RPBE gives W diffusion along the coincidence interface of Cu(111) with β-Si3N4(0001) (9:1 heterointerface supercell, azimuthal angle 0°, misfit strain of -0.3% and -0.3% accommodated in Si3N4) (remark: the same calculation in r2SCAN missed its lab check; an idealized interface) a migration energy of the W–vacancy pair on Cu sites along [-101] of 1.35 eV and a migration energy of the W–vacancy pair on Cu sites along [1-21] of 1.35 eV.